{"formula": "Ge4Ru3W", "sg": "#146", "xc": "SevenNet-l3i5 (machine-learned potential)", "volume [Å³/atom]": 15.0}
{"formula": "Au3Cu2In", "sg": "#187", "xc": "r2SCAN", "Drude plasma energy (mean over directions) [eV]": 6.878, "Drude plasma energy (in the basal plane) [eV]": 6.998, "Drude plasma energy (along c) [eV]": 6.629, "resistivity times mean free path, ρλ (mean over directions) [10⁻¹⁶ Ω m²]": 11.24, "resistivity times mean free path, ρλ (in the basal plane) [10⁻¹⁶ Ω m²]": 10.32, "resistivity times mean free path, ρλ (along c) [10⁻¹⁶ Ω m²]": 13.67}
{"formula": "Hg2Se3Zn", "sg": "#156", "case": "at 2 gigapascals", "xc": "PBEsol", "lowest optical phonon at the zone centre (negative if imaginary) [cm⁻¹]": 17.29}
{"formula": "AsIRa2", "sg": "#166", "xc": "rev-vdW-DF2", "remark": "without LO-TO splitting", "top optical phonon [cm-1]": 128}
{"formula": "CaF6In", "sg": "#225", "xc": "HSE06", "bulk modulus [GPa]": 52}
{"formula": "AlSiTe", "sg": "R-3m", "case": "+1.5% shear strain between [1-100] and [0001]", "xc": "r2SCAN+rVV10", "energy relative to the unstrained cell [meV/atom]": 0.236, "shear stress [GPa]": 0.197}
{"formula": "Ta3MoRu4Au4", "sg": "Imm2", "xc": "PBEsol", "density of states within about 0.4 eV of the Fermi level [states/eV per atom]": 0.611, "highest zone-centre vibration of the computed cell [cm⁻¹]": 227.9}
{"formula": "ordered PbGe0.5Si0.5O4", "sg": "#12", "xc": "r2SCAN", "volume [Å³/atom]": 11.1}